[PET-OMAD-S (machine-learned potential)] Cu2HgSnS4 [I-42m]: frequency of the lowest Γ-point optical mode (negative values denote imaginary frequencies) = 41.12 cm⁻¹